amorphous phase of ZrO2, one H2 molecule, lowest-energy interstitial site of one cell, centre 2.39 Å from the nearest pristine host atom, shortest contact with the host H···O 2.18 Å by r2SCAN+rVV10 (remark: not checked against measurements; a learned potential made the glass; for the intact gas, which may also react with the glass) -> solution energy (from the free gas, negative if bound) 0.03 eV, zero-point correction to the solution energy 0.14 eV
YAG (Y3Al5O12) (Ia-3d), Mo on Y's site by r2SCAN -> Bader charge of the Mo atom (defect charge +3) 2.82 e, Bader charge of the Mo atom (defect charge +2) 2.57 e, Bader charge of the Mo atom (defect charge +1) 2.29 e, Bader charge of the Mo atom (defect charge 0) 1.91 e, Bader charge of the Mo atom (defect charge -1) 1.39 e
bare TiN(100) versus amorphous SiO2 with 4.1 OH per nm², initial uptake of Mo(C6H6)2 after the inhibitor acetic acid (100 Pa; a layer with a one-molecule gap in each cell wherever it stays), under 10 Pa of precursor by transition-state theory on rev-vdW-DF2//r2SCAN+rVV10 (no better than guessing on published processes) (remark: this method missed its lab check on sticking probabilities; first steps on ideal surfaces, not a film's selectivity; one patch of a glass that a learned potential made; the slab has a lower form; this approach missed its lab check on selectivity; uptake on SiO2 is rough; uptake on TiN(100) is rough) -> log10 of the uptake rate on TiN(100) over that on SiO2 (150 °C) -17.5
interstitial hydrogen near the interface between Si3N4 and Si(001), d = 1.6 Å into Si from interface 2, 2-fold Si coordination for q = +1, 1-fold for q = -1 by HISS (remark: one site in one model; one charge is only metastable; the same calculation in HSE06 missed its lab check) -> transition level above valence band of Si (+1/0) 1.50 eV, transition level above valence band of Si (+1/-1) 1.44 eV
Heusler LuCu2In, relaxed using the r2SCAN functional by r2SCAN+SOC -> ballistic conductance per area (across the (001) plane) 0.525 ×10¹⁵ S/m², ballistic conductance per area (across the (110) plane) 0.533 ×10¹⁵ S/m², ballistic conductance per area (across the (111) plane) 0.570 ×10¹⁵ S/m²
amorphous InGaZnO4 quenched at 270 K/ps, O atom (neighbours Ga at 1.87 Å (which has 4 O), Zn at 1.98 Å (4 O), Zn at 2.07 Å (4 O), In at 2.20 Å (6 O)), undefected host, quenched structure no. 1, broadening width 1 eV, energies corrected to reproduce the experimental peak in ZnO by r2SCAN with half a core hole (remark: not checked against measurements; a learned potential made the glass) -> peak cross-section of the O K-edge absorption (the only peak) 1.34 Mb
reactant complex of the gas-phase oxidative addition Ir(acac) + HCl → IrH(acac)Cl, singlet; acac: acetylacetonate by r2SCAN-D4//ωB97X-D3(BJ) (remark: not checked against measurements) -> enthalpy at 298 K relative to the separated reactants -91.6 kJ/mol
the reaction cyclo[C(CC)CCC(CH2)CHCH]* + O* → cyclo[C(CC)CCC(CH)CHCH]* + OH* on Ru(10-15) by harmonic transition-state theory on optB88-vdW//rev-vdW-DF2 (remark: the same calculation in rev-vdW-DF2 missed its lab check on barriers) -> log10 of the forward rate constant in s⁻¹ (200 °C, per site at unit coverages) -8.3, log10 of the forward rate constant in s⁻¹ (300 °C, per site at unit coverages) -4.5, log10 of the forward rate constant in s⁻¹ (400 °C, per site at unit coverages) -1.9, log10 of the backward rate constant in s⁻¹ (300 °C, per site at unit coverages) 1.1
4H-SiC, C_i–H_i, 4H polytype, charge -1, C1 symmetry, local vibrational mode: the highest of 7 found about its light atoms, mainly a stretch of C-H by HSE06 at r2SCAN's lattice (remark: further local modes may be missing) -> harmonic wavenumber 2992 cm-1
In2O3 (amorphous), O atom (bonded to 4 In at 2.09 to 2.29 Å), no defects, quench #4 by r2SCAN with semicore states (remark: such values missed their lab check; a learned potential made the glass) -> quadrupole coupling C_Q of ¹⁷O 1.55 MHz
cubic Ir (Fm-3m, #225), Cd substituting for Ir at the unstable stacking fault for 1/6[11-2] slip on (111) by r2SCAN (remark: not checked against measurements) -> segregation energy (on the site nearest the fault plane, negative if bound) -0.333 eV, change in the fault energy per 1% of sites (estimated for a dilute random solution) -13.6 mJ/m²
process SiH2FBr(g) + e⁻ → SiH2F(g) + Br⁺(g) + 2e⁻ by PBE0-D3(BJ)//ωB97X-D3(BJ) (remark: not checked against measurements) -> thermochemical threshold energy at 0 K 15.81 eV
cubic SiC (3C, F-43m) doped with 4.5×10²⁰ cm⁻³ As (0.926% of the C sites), neutral dopants in a periodic supercell, undoped r2SCAN lattice parameters, without SOC by LAK on r2SCAN geometries (remark: not checked against measurements) -> number of free electrons per dopant 1
one Zr atom on free-standing graphene with a divacancy whose 4 rim atoms each carry one H by r2SCAN+rVV10 (remark: this method missed its lab check; a lower state that displaces an atom of the sheet isn't counted) -> binding energy (at its deepest site, against the free atom, positive if bound) 3.49 eV, energy relative to bulk Zr (at its deepest site) 2.47 eV, energy relative to an adatom on the pristine sheet (at its deepest site) -1.63 eV
cubic Cu (Fm-3m, #225), Ni_Cu by PBEsol (remark: this method missed its lab check) -> isotropic principal value of the elastic dipole (positive if it expands the crystal) -1.3 eV
W–N(CH3)2 bond cleavage in adsorbed W(N(CH3)2) on W(110), with both fragments staying adsorbed by r2SCAN+rVV10//rev-vdW-DF2 (remark: this method puts whole depositions too far uphill) -> reaction energy (each species adsorbed separately) -0.18 eV
cubic TaC (Fm-3m, #225), vacancy-assisted ruthenium migration, occupying the Ta lattice site, associated with a missing Ta atom by HSE06 on r2SCAN geometries (remark: not checked against measurements; a hybrid on so coarse a k-mesh is unreliable in a metal; activation energies built on it missed their lab check) -> migration barrier (in all three dimensions) 5.06 eV
Ni(PF3)4 on Ni/Si-terminated NiSi(111) by rev-vdW-DF2 (remark: this method missed its lab check on binding energies) -> harmonic free energy of adsorption at 10 Pa (200 °C) 0.84 eV, harmonic free energy of adsorption at 10 Pa (300 °C) 1.11 eV, harmonic free energy of adsorption at 10 Pa (400 °C) 1.38 eV
a free-standing (111) film of 6 cation layers cut from polar orthorhombic (Pca21) HfO2, polar axis c, 1×2 cell, with 2 × (OH⁻ added on the positive face and H⁺ added on the negative face) per 90 Å² cell by r2SCAN+rVV10 (remark: not checked against measurements; sensitive to the arrangement of H; the k-mesh can miss a band edge) -> ionisation energy (polarization's positive face) 6.51 eV, ionisation energy (polarization's negative face) 6.14 eV, electron affinity (polarization's positive face) 1.95 eV, electron affinity (polarization's negative face) 1.58 eV, calculated band gap (counting any surface states) 4.56 eV
isolated Sn⁰–Sb⁰ atom pair, lowest-lying state found, measured from the free-atom dissociation limit by scalar-relativistic r2SCAN (remark: not checked against measurements) -> interaction energy (0.8 Å apart) 727.7 eV, interaction energy (0.9 Å apart) 465.2 eV, interaction energy (1 Å apart) 295.1 eV, interaction energy (1.1 Å apart) 187.6 eV, interaction energy (1.2 Å apart) 120.3 eV, interaction energy (1.3 Å apart) 77.97 eV
C (Fd-3m), Fe migration by the interstitial mechanism, path: the lowest for long-range travel, charge 0 by PBEsol (remark: a rival form or path lies close; the same calculation in r2SCAN missed its lab check) -> migration volume (positive if pressure raises the barrier) 1.6 Å³, slope of the migration barrier with tensile biaxial strain in the (001) plane -76 meV/%, slope of the migration barrier with tensile strain under uniaxial stress along [110] (minimum over orientations) -169 meV/%, slope of the migration barrier with tensile strain under uniaxial stress along [110] (maximum over orientations) 94 meV/%
triclinic Ti5O9 (P-1, #2) by r2SCAN+rVV10//rev-vdW-DF2 (remark: not checked against measurements; its phonons are doubtful; open d shells are described poorly without a U; a lower electronic state may exist) -> harmonic free energy of formation at 200 °C (from solid Ti and O2 gas at 1 bar) -3.047 eV/atom, harmonic free energy of formation at 300 °C (from solid Ti and O2 gas at 1 bar) -2.987 eV/atom, harmonic free energy of formation at 400 °C (from solid Ti and O2 gas at 1 bar) -2.929 eV/atom
reaction ZrI4* + SiCl3* → ZrI3* + SiCl3I* on Si-terminated ZrSi2(021) (axes c < a < b) by harmonic transition-state theory on optB88-vdW//rev-vdW-DF2 (remark: the same calculation in rev-vdW-DF2 missed its lab check on barriers; close to its periodic image, so may depend on the cell's size) -> log10 of the forward rate constant in s⁻¹ (200 °C, per site at unit coverages) 3.1, log10 of the forward rate constant in s⁻¹ (300 °C, per site at unit coverages) 4.9, log10 of the forward rate constant in s⁻¹ (400 °C, per site at unit coverages) 6.1
Ga2O3 (amorphous), O atom (neighbours Ga at 1.85 Å (which has 4 O), Ga at 1.94 Å (4 O), Ga at 1.98 Å (5 O); 3.49 Å from the defect) at an O vacancy (charge +1; the missing O was bonded to 3 Ga; nearest metals Ga at 1.9 Å, Ga at 2.3 Å, Ga at 2.9 Å, Ga at 3.2 Å and Ga at 3.5 Å) by LAK on r2SCAN geometries (remark: not checked against measurements; a learned potential made the glass; this form is never the stable one in HSE06) -> isotropic ¹⁷O hyperfine coupling -49.5 MHz, principal ¹⁷O hyperfine value (smallest in size) -40.1 MHz, principal ¹⁷O hyperfine value (middle in size) -40.4 MHz, principal ¹⁷O hyperfine value (largest in size) -68.0 MHz
Si–O bond cleavage in Si(OH)3-OSiH3 (a cluster model of SiO2) by HF2⁻ in aqueous solution, extra explicit waters: 2, etchant: 1 M, mechanism: associative by DLPNO-CCSD(T)/CBS//B3LYP-D4 plus ωB97M-V/SMD solvation (remark: this method missed its lab check; the change with temperature is unreliable) -> log10 of the Eyring rate per bond in s⁻¹ (80 °C, 1 mol/L of etchant) 4.7
clean Al(111) surface, C atom (in C8H10O2Ru; bonded to O and Ru; one of 2 alike) of the adsorbed product of the step Ru(dmbd)(CO)3 → Ru(dmbd)(CO)2* + CO* (dmbd = 2,3-dimethylbutadiene), at a coverage of 0.91/nm² by RPBE ΔSCF on r2SCAN+rVV10 geometries (remark: its lab check passed, but had no case like this; the product may have lower forms) -> core-level C 1s binding energy (from the Fermi level, calibrated to one measured line) 286.42 eV
gaseous RuCl3 by ωB97M-V//PBE0-D3(BJ) -> energy of the sextet relative to the quartet 38.8 kJ/mol, energy of the doublet relative to the quartet 37.7 kJ/mol
dangling bond on an As atom bonded to two Ga and one Al, close to the interface of As-terminated GaAs(001) with Al2O3, 1.0 Å into the GaAs from interface 2, the lower As-terminated (001) face of GaAs against Al2O3, total charge 0, reaction: among the atoms of As• + HF, a step that breaks As-H and Al-F and forms As-H and Al-F by RPBE (remark: one path at one site in one model; an end point may not be fully relaxed; not checked against measurements) -> reaction energy (final less initial state) 1.02 eV
bare (100) face of TiN, O atom (bonded to H and C; donating an H bond to N) of intact adsorbed acetic acid, at a coverage of 0.86/nm² by r2SCAN+rVV10 -> bond length O-H 1.06 Å, bond length O-C 1.31 Å, hydrogen-bond length from H to its acceptor (donated to N) 1.55 Å, height above the adsorbate-free surface's top heavy atom 2.6 Å
Si adatom on the Si-terminated (110) surface of FeB-type HfSi, outermost atoms shifted to the lowest-energy configuration found without enlarging the as-cut cell by RPBE (remark: the same calculation in r2SCAN missed its lab check on pure metals' adatoms; a lower path may exist; uses lower magnetic states in which it wasn't relaxed) -> migration barrier (along [001]) 0.77 eV, activation energy of diffusion, formation plus migration (along [001], stoichiometric crystal at 300 °C) 1.01 eV, migration barrier (across [001]) 1.18 eV, activation energy of diffusion, formation plus migration (across [001], stoichiometric crystal at 300 °C) 1.43 eV
Si(100)-(2×1), with one H on each dimer atom, MoOF4 adsorbed, 1.18 nm² cell by r2SCAN+rVV10 (remark: an electron probably moves on adsorption) -> shortest distance from the molecule's Mo to the surface's H 2.26 Å
gas-phase reaction CH3CH2OH + Si(CH3)(OSiH3)3 → CH4 + Si(OSiH3)3(OCH2CH3), second reactant: a molecular model of a methyl; surface modeled: a low-k organosilicate by transition-state theory with Eckart tunneling on PBE0-D3(BJ)//ωB97X-D3(BJ) (remark: not checked against measurements) -> log10 of the rate constant in cm³ molecule⁻¹ s⁻¹ (100 °C, high-pressure limit) -37.7, log10 of the rate constant in cm³ molecule⁻¹ s⁻¹ (200 °C, high-pressure limit) -33.2, log10 of the rate constant in cm³ molecule⁻¹ s⁻¹ (300 °C, high-pressure limit) -30.2, log10 of the rate constant in cm³ molecule⁻¹ s⁻¹ (400 °C, high-pressure limit) -28.0